At the r²SCAN level, Bi5SbWO12 (P1, triclinic) shows a hole effective mass (harmonic mean over directions) of 1.095 mₑ, a highest Gamma-point phonon wavenumber of the calculated cell of 829.2 cm-1 and an E_mix (ref. Bi6WO12 and Sb6WO12, both R-3) of -2.711 meV/atom.
At the mBJ level, Ti2SnCaO6 (Amm2, orthorhombic) shows a hole effective mass (harmonic mean over directions) of 1.501 mₑ.